crystal	space group	system	functional	remark	result
orthorhombic NiSi(010)	Pmmn	6.5 Å thick	vdW-DF2	-	electronic density of states near the Fermi level (within about 0.2 eV) 0.362 states/eV per atom
orthorhombic Hf3C2N(001)	Immm	4.9 Å thick	DFT-PBE	-	electronic density of states near the Fermi level (within about 0.2 eV) 0.608 states/eV per atom
tetragonal Hf3CN2(110)	I4/mmm	6.9 Å thick	rev-vdW-DF2	-	electronic density of states near the Fermi level (within about 0.2 eV) 0.229 states/eV per atom
tetragonal FeTe	P4/nmm	2D slab, 2-layer	PBE+D2	-	electronic density of states near the Fermi level (within about 0.2 eV) 0.661 states/eV per atom; spin polarization near the Fermi level 24.57 %; largest on-site spin moment 2.208 μB
γ-TiCu(101)	P4/nmm	8.3 Å thick	DFT-PBEsol	-	electronic density of states near the Fermi level (within about 0.2 eV) 1.046 states/eV per atom
orthorhombic TiSi(010)	Cmmm	10.5 Å thick	DFT-PBE	-	electronic density of states near the Fermi level (within about 0.2 eV) 0.742 states/eV per atom
Sn2Si3C2Ge3	R3m	(11-20) surface, 3.7 Å film	DFT-PBEsol	doubtful	electronic density of states near the Fermi level (within about 0.2 eV) 0.281 states/eV per atom
orthorhombic AuCuSn2	Pnnm	-	optB88-vdW	-	electronic density of states near the Fermi level (within about 0.2 eV) 0.322 states/eV per atom
TaNbC2	P4/mmm	(110) surface, 6.7 Å film	DFT-PBE	doubtful	electronic density of states near the Fermi level (within about 0.2 eV) 0.406 states/eV per atom
MnP-type MoAs	-	-	DFT-PBEsol	-	electronic density of states near the Fermi level (within about 0.2 eV) 0.615 states/eV per atom
fcc Au(111)	-	12.0 Å thick	DFT (LDA)	-	electronic density of states near the Fermi level (within about 0.2 eV) 0.318 states/eV per atom
WMoSi4	-	(100)-oriented slab, approximately 8 Å in thickness, {001}-oriented in the parent tetragonal frame, germanium in place of the outermost silicon	RPBE	-	electronic density of states near the Fermi level (within about 0.2 eV) 0.585 states/eV per atom